Within harmonic transition-state theory on r2SCAN+rVV10//rev-vdW-DF2, cyclo[C(CH₂CH₃)(SiI)CHCHCHCH]* → (EtCp)* + SiI* on the Ni/Si-terminated NiSi(010) surface (axes b < a < c) (remark: the same calculation in rev-vdW-DF2 missed its lab check on barriers) is found to have a log10 of the forward rate constant in s⁻¹ at 200 °C of 0.1, a log10 of the forward rate constant in s⁻¹ at 300 °C of 2.7, a log10 of the forward rate constant in s⁻¹ at 400 °C of 4.4 and a log10(k_rev/s⁻¹) at 300 °C, per site at unit coverages of -1.0. Within harmonic transition-state theory on rev-vdW-DF2, the dissociation of adsorbed HCOOH into adsorbed CHOH and O on PF₃-precovered Mo(110) (3.6 PF₃ per nm²) (surface cell area 1.12 nm²) (remark: this method missed its lab check on clean surfaces' barriers) is found to have a log10 of the forward rate constant in s⁻¹ at 200 °C of 9.5, a log10 of the forward rate constant in s⁻¹ at 300 °C of 10.2, a log10 of the forward rate constant in s⁻¹ at 400 °C of 10.7 and a log10(k_rev/s⁻¹) at 300 °C, per site at unit coverages of -1.4. Within harmonic transition-state theory on rev-vdW-DF2, the decomposition HCOOH* → HCO* + OH* at 1.7 (Cp) nm⁻² precoverage on Rh(211) (surface cell area 1.78 nm²) (remark: this method missed its lab check on clean surfaces' barriers; the search may have missed a lower arrangement of the layer) is found to have a log10 of the forward rate constant in s⁻¹ at 200 °C of 5.8, a log10 of the forward rate constant in s⁻¹ at 300 °C of 6.9, a log10 of the forward rate constant in s⁻¹ at 400 °C of 7.7 and a log10(k_rev/s⁻¹) at 300 °C, per site at unit coverages of 1.8. Within harmonic transition-state theory on optB88-vdW//rev-vdW-DF2, the reaction H2* + Br* → HBr* + H* on Si/Ti-terminated C54-TiSi2(131) (axes a < b < c) (remark: the same calculation in rev-vdW-DF2 missed its lab check on barriers; DFT didn't follow the whole path) is found to have a common logarithm of the rate constant of the forward reaction in s⁻¹ per site, at 200 °C and unit coverages of -5.6, a common logarithm of the rate constant of the forward reaction in s⁻¹ per site, at 300 °C and unit coverages of -2.5, a common logarithm of the rate constant of the forward reaction in s⁻¹ per site, at 400 °C and unit coverages of -0.3 and a log10(k_rev/s⁻¹) at 300 °C, per site at unit coverages of 12.1. bond cleavage in CH₃OH* to yield CH₂OH* and H* on Ru(101̄5) with an acetylacetonate adlayer of 1.8 ligands nm⁻² (1.69 nm² cell, acac: acetylacetonate) was studied in harmonic transition-state theory on r2SCAN+rVV10//rev-vdW-DF2 (remark: the same calculation in rev-vdW-DF2 missed its lab check on clean surfaces' barriers), where its log10 of the forward rate constant in s⁻¹ at 200 °C equals 4.8, its log10 of the forward rate constant in s⁻¹ at 300 °C equals 6.1, its log10 of the forward rate constant in s⁻¹ at 400 °C equals 7.1 and its log10(k_rev/s⁻¹) at 300 °C, per site at unit coverages equals 4.5. Within harmonic transition-state theory on r2SCAN+rVV10//rev-vdW-DF2, the reaction AlH(Cp)* → Al(Cp)* + H* on Al/Ru-terminated RuAl(110) (remark: the same calculation in rev-vdW-DF2 missed its lab check on barriers; an adsorbate's ring lies on the surface, and has nearly left its metal; the slab's lower magnetic state isn't used) is found to have a log10 of the forward rate constant in s⁻¹ at 200 °C of 12.0, a log10 of the forward rate constant in s⁻¹ at 300 °C of 12.2 and a log10 of the forward rate constant in s⁻¹ at 400 °C of 12.4. Hf(NH₂)Cl₂(ad) → Hf(HCl)(NH)Cl(ad) on HfN(100) (Hf/N-terminated) was studied in harmonic transition-state theory on rev-vdW-DF2 (remark: this method missed its lab check on barriers; the path's real top is probably higher; only an estimate, as no saddle converged), where its log10 of the forward rate constant in s⁻¹ at 200 °C equals -7.6, its log10 of the forward rate constant in s⁻¹ at 300 °C equals -3.6, its log10 of the forward rate constant in s⁻¹ at 400 °C equals -0.9 and its log10 of the reverse rate coefficient in s⁻¹ at 300 °C equals 12.7. the reaction Ir(C2H4)2(acac)* → Ir(C2H4)2* + acac* on Ir(111) precovered with 6.2 CH3 per nm² (1.61 nm² cell, acac: acetylacetonate) was studied in harmonic transition-state theory on rev-vdW-DF2 (remark: this method missed its lab check on clean surfaces' barriers; may be too fast, as any rise to the separated fragments isn't counted), where its log10 of the forward rate constant in s⁻¹ at 200 °C equals -4.5, its log10 of the forward rate constant in s⁻¹ at 300 °C equals -2.0, its log10 of the forward rate constant in s⁻¹ at 400 °C equals -0.2 and its log10 of the reactive sticking coefficient at 300 °C, neglecting site blocking by the layer equals -14.4. Within harmonic transition-state theory on rev-vdW-DF2, the reaction of adsorbed MoF₅ with adsorbed SiCl₃ to adsorbed MoF₄ and adsorbed SiCl₃F on Mo/Si-terminated tetragonal MoSi₂(110) (remark: this method missed its lab check on barriers) is found to have a common logarithm of the rate constant of the forward reaction in s⁻¹ per site, at 200 °C and unit coverages of 4.6, a common logarithm of the rate constant of the forward reaction in s⁻¹ per site, at 300 °C and unit coverages of 6.2, a common logarithm of the rate constant of the forward reaction in s⁻¹ per site, at 400 °C and unit coverages of 7.2 and a log10(k_rev/s⁻¹) at 300 °C, per site at unit coverages of -2.8. Within harmonic transition-state theory on rev-vdW-DF2, the reaction Al(CH3CH(CH2)CH3)(iPr-amd)* → Al(CH3CH(CH2)CH3)* + iPr-amd* on Al-terminated NiAl(100) (iPr-amd: N,N'-diisopropylacetamidinate) (remark: this method missed its lab check on barriers; DFT didn't follow the whole path) is found to have a log10 of the forward rate constant in s⁻¹ at 200 °C of 3.5, a log10 of the forward rate constant in s⁻¹ at 300 °C of 5.2, a log10 of the forward rate constant in s⁻¹ at 400 °C of 6.4 and a log10(k_rev/s⁻¹) at 300 °C, per site at unit coverages of -0.5. Within harmonic transition-state theory on optB88-vdW//rev-vdW-DF2, the reaction Ni(iPr-dad)* + O* → Ni* + CH3CH(CH3)NCH(O)CHNCH(CH3)CH3* on Ni(111) (iPr-dad: 1,4-diisopropyl-1,4-diazabutadiene) (remark: the same calculation in rev-vdW-DF2 missed its lab check on barriers; the saddle is only one stage's, and another may be higher; DFT didn't follow the whole path) is found to have a common logarithm of the rate constant of the forward reaction in s⁻¹ per site, at 200 °C and unit coverages of -5.8, a common logarithm of the rate constant of the forward reaction in s⁻¹ per site, at 300 °C and unit coverages of -2.4, a common logarithm of the rate constant of the forward reaction in s⁻¹ per site, at 400 °C and unit coverages of -0.1 and a log10(k_rev/s⁻¹) at 300 °C, per site at unit coverages of 10.2. the reaction SiH4* + F* → SiH3* + HF* on Si-terminated TaSi2(10-12) precovered with 15.7 F per nm² (1.53 nm² cell) was studied in harmonic transition-state theory on optB88-vdW//rev-vdW-DF2 (remark: the same calculation in rev-vdW-DF2 missed its lab check on clean surfaces' barriers; the surface itself rearranges; the layer rearranges into a lower form than its reference; an adsorbed state may be short-lived; it may split as it lands; the layer rearranges into a higher form than its reference, and a lower one may exist; the layer has a lower arrangement that the search missed; the search may have missed a lower arrangement of the layer; may include a further rebuilding of the surface; a lower path, on which other bonds change too, may exist), where its common logarithm of the rate constant of the forward reaction in s⁻¹ per site, at 200 °C and unit coverages equals -21.5, its common logarithm of the rate constant of the forward reaction in s⁻¹ per site, at 300 °C and unit coverages equals -15.8 and its common logarithm of the rate constant of the forward reaction in s⁻¹ per site, at 400 °C and unit coverages equals -11.7. Within harmonic transition-state theory on optB88-vdW//rev-vdW-DF2, SiHI₂* dissociation to SiI₂* + H* over Si-precovered, Si-terminated Mo₃Si(110) (11.8 adatoms/nm²) (surface cell area 1.35 nm²) (remark: the same calculation in rev-vdW-DF2 missed its lab check on clean surfaces' barriers) is found to have a log10 of the forward rate constant in s⁻¹ at 200 °C of 5.1, a log10 of the forward rate constant in s⁻¹ at 300 °C of 6.4 and a log10 of the forward rate constant in s⁻¹ at 400 °C of 7.4. the reaction AlH₃Br* + ZrBr₃* → ZrHBr₃* + AlH₂Br* on Al-terminated D023-ZrAl₃(110) was studied in harmonic transition-state theory on optB88-vdW//rev-vdW-DF2 (remark: the same calculation in rev-vdW-DF2 missed its lab check on barriers), where its common logarithm of the rate constant of the forward reaction in s⁻¹ per site, at 200 °C and unit coverages equals 12.0, its common logarithm of the rate constant of the forward reaction in s⁻¹ per site, at 300 °C and unit coverages equals 12.2, its common logarithm of the rate constant of the forward reaction in s⁻¹ per site, at 400 °C and unit coverages equals 12.4 and its log10(k_rev/s⁻¹) at 300 °C, per site at unit coverages equals 5.6.